DFT results

formula; system; method; remark; relative energy of the transition state (zero: separated neutral dangling bond and NH₃ gas molecule) [eV]
•Si≡O3 defect near the interface of SiO₂ on Si-strained Si₀.₅Ge₀.₅(001); 3.6 Å into the amorphous SiO2 from interface 2, total charge 0, reaction: Si• + NH3 → Si-NH2 + H; HISS; "one path at one site in one model; the bonds that change differ from those named; an end point may not be fully relaxed; more than one step, with one saddle converged; not checked against measurements"; 0.20
three-coordinated Si defect (2 × Si, 1 × O neighbors) near the interface of Si(001) with SiO₂; 1.2 Å into the Si from interface 1, total charge 0, reaction: Si• + NH3 → Si-NH2 + H; RPBE; "one path at one site in one model; the bonds that change differ from those named; the released atom ends up bonded, not free; only one step of a longer route, starting from an intermediate; not checked against measurements"; 0.62
Ga dangling bond backed by two As atoms and one O atom near the Al₂O₃ interface with the cation-terminated (001) face of In₀.₅Ga₀.₅As; 0.5 Å into the In0.5Ga0.5As from interface 1, the upper cation-terminated (001) face of In0.5Ga0.5As against Al2O3, total charge 0, reaction: among the atoms of Ga• + NH3, a step that breaks N-H and forms Ga-H and Al-O; RPBE; "one path at one site in one model; a more direct path may be much lower; not checked against measurements"; 1.83